Computed values

CuSn2 in Fm-3m | DFT (PBEsol) | volume: 21.7 Å³ per atom
Ta<sub>2</sub>Nb<sub>2</sub>MoP<sub>5</sub> in P-6m2 | r2SCAN+SOC | density of states within about 0.4 eV of the Fermi level: 0.288 states/eV per atom
GaAl3N2As2 in Pm | WC | density of states within about 0.4 eV of the Fermi level: 0.051 states/eV per atom
K<sub>2</sub>SrZn<sub>2</sub>S<sub>4</sub> in C2/m, O<sub>S</sub> center (3-fold site), 1 in every 24 substituted | r2SCAN+D3(BJ) (remark: doubtful: it includes the strain energy of another functional's geometry) | substitution energy: -0.34 eV
Li3TaNb2Co3Al3 in Imm2 | HSE06 hybrid DFT | mean distance from Nb to its 8 nearest neighbours: 2.546 Å
Sr<sub>3</sub>TaAl<sub>2</sub>O<sub>9</sub> in P-3m1, Ge<sub>Al</sub> center, 1 in every 6 substituted | r2SCAN+rVV10 | density of states within about 0.4 eV of the Fermi level: 0.299 states/eV per atom
V3Cr5 in P4/mmm, (110) surface, 4.0 Å film | DFT (PBEsol) | work function: 4.76 eV
ordered Cd<sub>0.2</sub>Hg<sub>0.8</sub>S<sub>0.4</sub>Se<sub>0.6</sub>(100) slab in Imm2, thickness t = 8.5 Å | BEEF-vdW | ionization potential: 5.74 eV
Al<sub>2</sub>CO in R-3m, Ge<sub>Al</sub> center (next to 6 C), 1 in every 16 substituted | DFT (PBEsol) | calculated widest gap near the Fermi level: 0.460 eV | calculated gap between filled and empty levels: 0.000 eV
BaTeS<sub>3</sub>(001) slab in Pnma, thickness t = 11.0 Å | SG4 (remark: doubtful: it includes the strain energy of another functional's geometry) | surface energy: 0.23 J/m²
IrSbTe in P2<sub>1</sub>3, Si<sub>Sb</sub> center, 1 in every 8 substituted | SevenNet-0 (machine-learned potential) | substitution energy: 0.08 eV
Ca<sub>3</sub>MgIn<sub>4</sub> in P4/mmm | HSE06 hybrid DFT | calculated band gap: 0.00 eV
Fe<sub>5</sub>Co<sub>6</sub>Al(001) slab in Immm, thickness t = 6.0 Å | DFT (PBEsol) | surface energy: 2.82 J/m²
Ba<sub>3</sub>Nb<sub>2</sub>TiO<sub>9</sub> in P-3m1, neutral F<sub>i</sub> center, relative to the pure elements, supercell of 30 atoms | SevenNet-0 (machine-learned potential) | formation energy: -1.44 eV
Pb<sub>2</sub>CdS<sub>3</sub> in Immm, neutral V<sub>Cd</sub> center, relative to the pure elements, supercell of 30 atoms | PET-OMAD-S (machine-learned potential) | formation energy: 1.81 eV
Ag2Zn3Ga2 in C2/m, (100) surface, 17.3 Å film | r2SCAN+SOC | density of states within about 0.2 eV of the Fermi level: 0.300 states/eV per atom